At the r2SCAN+U level, La2ZnMoO6 (P-1) shows a largest spin magnetic moment in an atom-centered sphere of 1.07 μB. According to r2SCAN+rVV10, Ta2VTe6 (C2/m) has a largest spin magnetic moment in an atom-centered sphere of 2.11 μB. According to r2SCAN meta-GGA, Sr5GaGe2 (I4/mcm) has a largest spin magnetic moment in an atom-centered sphere of 0.46 μB. According to r2SCAN+rVV10, Rb3Mg2NpSe6 (C2/m) has a largest spin magnetic moment in an atom-centered sphere of 2.65 μB.